DFT results

| formula | space group | method | D_calc [g/cm³] | decomposition energy (negative if stable) [meV/atom] | cohesive energy per atom [eV per atom] | density of states at the Fermi energy [per eV per atom] |
|---|---|---|---|---|---|---|
| Hg15Cd16MoO16Se16 | P1 | r²SCAN | 7.76 | 198 | 2.44 | 0.04 |
| Zr6PtPb2 | P-62m | r²SCAN | 9.41 | -13 | 5.55 | 0.79 |